First-principles data

At the WC level, the neutral point defect V_As (next to 2 Ga and 2 In) in InGa₂Al₃As₆ (indium gallium aluminum arsenide) (Pmm2, orthorhombic) (supercell of 24 atoms) shows a calculated maximum bandgap in the neighbourhood of the Fermi energy of 0.398 eV and a calculated energy separation between the highest filled and lowest empty states of 0.000 eV. According to HSE06, the (0001) surface plane of Ta₂W₃ intermetallic (R-3m, rhombohedral) (13.9 Å thick) has a calculated E_gap of 0.00 eV. According to PBEsol, a neutral Si vacancy (site 5 of 11) in Ge4Si11C (Cm) (32-atom cell, from the pure elements) has a defect formation energy of 2.54 eV. According to r2SCAN+SOC, the neutral point defect V_Zn in ScZnGa₅ intermetallic (P4/mmm, tetragonal) (28-site supercell, all Δμ = 0 relative to the elemental phases) (remark: doubtful: it includes the strain energy of another functional's geometry) has a defect formation energy of -0.47 eV.